1. gas-phase dissociation MoMeF2 → MoF2 + CH3: CCSD(T)//ωB97X-D3(BJ) (remark: not checked against measurements) bond dissociation energy at 0 K 2.60 eV
2. gaseous Ru(dmpd)2, 10 Pa in 100 Pa of N2, dmpd: 2,4-dimethylpentadienyl: unimolecular rate theory on ωB97M-V//PBE0-D3(BJ) (remark: this method missed its lab check on main-group rates) log10 of an upper bound on the total one-step unimolecular decomposition rate in s⁻¹ (100 °C) -33.3, log10 of an upper bound on the total one-step unimolecular decomposition rate in s⁻¹ (200 °C) -21.6, log10 of an upper bound on the total one-step unimolecular decomposition rate in s⁻¹ (300 °C) -14.0, log10 of an upper bound on the total one-step unimolecular decomposition rate in s⁻¹ (400 °C) -8.7, temperature at which an upper bound on the total one-step unimolecular decomposition rate reaches 0.01 s⁻¹ 655 °C